DFT results

HLE17 run on CaO3Pd (P63mc, #186), constrained to the CaNiO3 lattice finished: CBM effective mass = 1.80 m_e
r2SCAN run on Ir3Nb4Pt (P2/m, #10), under 5 GPa pressure finished: volume = 15.6 Å³ per atom
PET-OMat-S (machine-learned potential) run on Pb5Se7 (C2/m, #12) finished: lowest q = 0 optical phonon frequency ν_opt (minus sign if imaginary) = -52.95 cm⁻¹
PBEsol run on AgAl3Mn2 (P4/mmm, #123), uniaxial strain ε = -3% along [001] finished: a-axis lattice constant = 2.804 Å, unit cell dimension c = 10.37 Å, density ρ = 6.080 g/cm³, average nearest-neighbor distance = 2.578 Å, smallest first-neighbour distance of manganese = 2.527 Å, d_max from Mn to its first coordination shell = 2.804 Å